DFT results

| Compound | System | Method | Remark | Result |
|---|---|---|---|---|
| the reaction RuO(CH2CHCH2)* → Ru(CH2CHCH2)* + O* on Ru(0001) | - | rev-vdW-DF2 | this method puts whole depositions too far uphill | reaction energy (each species adsorbed separately) -0.28 eV |
| surface reaction CHCHCHCHCH* + O* ⟶ CHCHCHCHC* + OH* on the Rh(111) slab | - | rev-vdW-DF2 | not checked against measurements | reaction energy (each species adsorbed separately) 0.04 eV |
| glassy phosphosilicate network of composition Si32P4O74 with 0.125 P atoms per Si | reaction Si-O + H2 → Si-H + H-O of one molecule with one Si-O bond, at a typical Si–O–Si linkage of 148°, breaking bond 1.62 Å, target Si bonded to 4 O, leaving O to 2 Si | PBE0-D3(BJ) on r2SCAN+rVV10 geometries | the same calculation in r2SCAN+rVV10 missed its lab check on reaction energies; the glass is a bond-switching model | reaction energy (from the free gas and the empty glass, negative if favourable) 1.38 eV |
| surface reaction CH3CH2CO* + O* ⟶ CH3CHCO* + OH* on the Co(0001) slab | - | r2SCAN+rVV10//rev-vdW-DF2 | not checked against measurements | reaction energy (each species adsorbed separately) 0.25 eV |
| dissociation of adsorbed CH3C(CH2)OH into adsorbed CH3C(CH)OH and H on the Ni/Si-terminated NiSi(111) surface | - | r2SCAN+rVV10//rev-vdW-DF2 | not checked against measurements | reaction energy (each species adsorbed separately) -0.05 eV |
| amorphous TiO2 surface bearing 4.1 OH groups per nm² | reaction O-H* + MoO2(acac)2 → O-MoO2(acac)* + Hacac (MoO2(acac)2 = bis(acetylacetonato)dioxomolybdenum), in-plane cell area 1.46 nm² | rev-vdW-DF2//r2SCAN+rVV10 | not checked against measurements; one patch of a glass that a learned potential made | reaction energy (from the separated reactants to the adsorbed products) -1.39 eV; reaction energy (from the separated reactants to the separated products) -0.61 eV; reaction energy (from the separated reactants to the separated products, with the surface annealed) -1.16 eV; desorption energy of the gaseous product 0.78 eV |
| (001)-(2×1) surface of Si with a Ge surface layer one atom thick, clean away from the reaction site | reaction BH* → B* + H* (decomposition of an adsorbed fragment; the group's H moves to a surface Ge atom that is two bonds from its site) bridging the two atoms of one dimer (Ge and Ge), in-plane supercell area 2.36 nm² | rev-vdW-DF2//r2SCAN+rVV10 | not checked against measurements; other bonds change too | reaction energy 0.03 eV |
| bare Cu(111) | reaction [C2H5O]* + Ru(EtCp)2 → EtCp* + [C2H5O]Ru(EtCp) (Ru(EtCp)2 = bis(ethylcyclopentadienyl)ruthenium) at a full inhibitor layer of ethanol (bound by EtOH → C2H5O* + ½ H2; 4.7 per nm²), less one molecule per cell,, 1.48 nm² cell | r2SCAN+rVV10 | not checked against measurements | reaction energy (from the separated reactants to the separated products) 2.08 eV |
| the reaction PF3* → PF2* + F* on Co/Si-terminated CoSi(100) | - | rev-vdW-DF2 | not checked against measurements | reaction energy (each species adsorbed separately) 0.28 eV |
| clean Pt(111) | reaction MoO2Cl2 → MoO2Cl* + Cl*, in-plane cell area 1.07 nm² | rev-vdW-DF2//r2SCAN+rVV10 | not checked against measurements; its electronic state is in doubt | reaction energy (from the separated reactants to the adsorbed products) -1.33 eV |
| amorphous MoO3 with 4.1 OH/nm² (model of the native oxide on Mo) | reaction O-H* + MoO2Br2 → O-MoO2Br* + HBr, in-plane cell area 1.46 nm² | optB88-vdW//r2SCAN+rVV10 | not checked against measurements; one patch of a glass that a learned potential made | reaction energy (from the separated reactants to the separated products) -0.01 eV |
| bare W(110) | reaction HfCp(NMe2)3 → C11H22HfN3* + H* (by C-H scission; HfCp(NMe2)3 = (cyclopentadienyl)tris(dimethylamido)hafnium) at a full inhibitor layer of pyrrole (bound by pyrrole → C4H4N* + ½ H2; 4.7 per nm²), less one molecule per cell,, 1.48 nm² cell | optB88-vdW//r2SCAN+rVV10 | not checked against measurements; a product has no bond to the surface, and might desorb | reaction energy (from the separated reactants to the adsorbed products) -0.52 eV |
| dissociation of adsorbed AlHCl into adsorbed AlCl and H on the Al/Rh-terminated RhAl(110) surface | - | r2SCAN+rVV10//rev-vdW-DF2 | this method puts whole depositions too far uphill; a bond is so stretched that an adsorbate may be little more than its pieces | reaction energy (each species adsorbed separately) -0.12 eV |
| the reaction CH3* → CH2* + H* on Mo(321) | - | RPBE//rev-vdW-DF2 | not checked against measurements | reaction energy (each species adsorbed separately) 0.04 eV |
| amorphous SiO2 of low density | reaction Si-O + H2O → Si-OH + H-O of one molecule with one Si-O bond, at one 1.63 Å bond picked for a low transition state, with the attacked Si bonded to 4 O, and the leaving O to 2 Si at an angle of 125° to the bond | r2SCAN on r2SCAN+rVV10 geometries | the same calculation in r2SCAN+rVV10 missed its lab check on reaction energies; the glass is a bond-switching model | reaction energy (from the free gas and the empty glass, negative if favourable) -0.17 eV |
| reaction TiCpCl3* + SiH3* → TiCpCl2* + SiH3Cl* on Si-terminated TiSi(210) (axes b < c < a) | - | optB88-vdW//rev-vdW-DF2 | this method puts whole depositions too far uphill | reaction energy (each species adsorbed separately) -0.18 eV |
| amorphous Si3N4 with 4.3 NH2 and 4.3 NH per nm², carrying the product of Mo(PhEt)2 → Mo(PhEt)* + PhEt | reaction Mo(PhEt)* + H2 → MoH(PhEt·H)*, in-plane cell area 1.16 nm² | HSE06-D3(BJ)//r2SCAN+rVV10 | not checked against measurements; its edge-sharing tetrahedra may be unusually reactive; one patch of a glass that a learned potential made; other bonds change too; the path runs on past a lower product; the precursor's own reaction is doubtful; the reference surface relaxed to a lower form; the slab has a lower form | reaction energy (from the separated reactants to the adsorbed products) 0.45 eV |
| amorphous Ta2O5 with 4.7 OH per nm² | reaction C5H7O2* + H* → Hacac at a full inhibitor layer of acetylacetone (enol) (bound by Hacac + OH* → C5H7O2* + H2O; 3.1 per nm²), 1.27 nm² cell | r2SCAN+rVV10 | this method missed its lab check on layers' densities and losses; one patch of a glass that a learned potential made; other bonds change too; the gaseous product is hardly bound there; the slab has a lower form | reaction energy (to the adsorbed products) 1.16 eV |
| amorphous SiN:H network in which H makes up 20% of the atoms (Si44N62H26 cell) | reaction Si-N + H2S → Si-SH + H-N of one molecule with one Si-N bond, at one 1.79 Å bond picked for a low transition state, with the attacked Si bonded to 1 H and 3 N, and the leaving N to 1 H and 2 Si at angles of 119° and 126° to the bond | rev-vdW-DF2 on r2SCAN+rVV10 geometries | the same calculation in r2SCAN+rVV10 missed its lab check on reaction energies; the glass is a bond-switching model; includes a lasting rearrangement of the glass | reaction energy (from the free gas and the empty glass, negative if favourable) -0.20 eV |
| bare TiN(100) | reaction Ru(dmbd)(CO)3 → Ru(dmbd)(CO)2* + CO* (Ru(dmbd)(CO)3 = tricarbonyl(2,3-dimethylbutadiene)ruthenium) at a full inhibitor layer of ethanol (bound by EtOH → C2H5O* + ½ H2; 6.7 per nm²), 1.78 nm² cell | optB88-vdW//r2SCAN+rVV10 | not checked against measurements | reaction energy (from the separated reactants to the adsorbed products) 0.72 eV |
| Ge(100)-(2×1), with one H on each dimer atom | reaction Ge-H* + SiH3Cl → Ge-SiH3* + HCl, 1.28 nm² cell | optB88-vdW//r2SCAN+rVV10 | not checked against measurements | reaction energy (from the separated reactants to the adsorbed products) 0.22 eV; reaction energy (from the separated reactants to the separated products) 0.42 eV; desorption energy of the gaseous product 0.20 eV |
| hydrogenated amorphous silicon-carbon alloy (a-SiC:H) with 42 at.% H (model composition Si40C44H60) | reaction Si-CH3 + HF → Si-F + CH4 of one molecule with one Si-CH3 bond, at a representative 1.88 Å Si–C bond, with the attacked Si coordinated by 4 C, and the leaving C by 3 H and 1 Si at 106°, 108° and 120° to that bond | r2SCAN on r2SCAN+rVV10 geometries | the same calculation in r2SCAN+rVV10 missed its lab check on reaction energies; the glass is a bond-switching model | reaction energy (from the free gas and the empty glass, with the by-product removed to the gas, negative if favourable) -1.88 eV |
| H2O* + I* → HI* + OH* on Al3Sc(111) (Al/Sc termination) | - | rev-vdW-DF2 | not checked against measurements | reaction energy (each species adsorbed separately) 0.64 eV |
| silicon (100) surface, 2×1 dimer reconstruction, with one hydrogen atom on each dimer atom | reaction Si-H* + Ru(PhEt)(Et-chd) → Si-Ru(Et-chd)(PhEt·H)* (Ru(PhEt)(Et-chd) = (1-ethyl-1,4-cyclohexadiene)(ethylbenzene)ruthenium), in-plane cell area 1.18 nm² | r2SCAN+rVV10 | not checked against measurements; the path runs on past a lower product | reaction energy (from the separated reactants to the adsorbed products) 0.16 eV |